Computed values

Compound	Space group	Functional	Mean distance d_avg of the 4 nearest atoms from the Be site [angstrom]
ordered BeZnS0.5Te1.5	Cm	PBEsol	2.367
Cd5Be3Te8	Cm	PBE	2.528